Calculated properties

Compound & System & Method & Remark & Initial-state O 1s binding-energy shift (relative to its element's mean in the defect-free film) [eV] & Initial-state O 1s binding-energy shift (relative to the same atom without the defect) [eV] \\
\hline
InGaZnO$_{4}$ in a low-density amorphous state at 5.24 g/cm³ & O atom (bonded to 1 Ga and 2 Zn; 2.98 Å from the defect) at an O vacancy holding one H (charge -1; as H on metal; the missing O was bonded to 2 In and 2 Zn; nearest metals In at 1.5 Å, In at 2.1 Å, Zn at 2.5 Å, Zn at 2.6 Å and Ga at 3.9 Å) & DFT (r2SCAN) & not checked against measurements; a learned potential made the glass; metals trap two of the electrons, and in HSE06 such forms are almost never as stable as charge +1; without the cell's charged background, about 0.2 eV higher per unit of positive charge; with the core hole its sign may differ & -0.44 & -0.32 \\